Computed values

formula  symmetry  case  theory  remark  near-Fermi-level density of states (DOS, window half-width ≈ 0.4 eV) [states/eV per atom]
Ba2Au4Zn3Ga  P-4m2  neutral H interstitial, 30-atom cell  rMS-RPBEl  -  0.425
BaAg2  Cmmm  Li substituting for Ag, 1 in 16  HSE06  doubtful  0.360